Computed values

crystal	symmetry	functional	remark	energy relative to the composition-weighted average of SiP and SnP in their R3m forms [meV atom⁻¹]
monoclinic Sn5SiP6	Cm	HSE06+D3(BJ)	doubtful: it includes the strain energy of another functional's geometry	20.19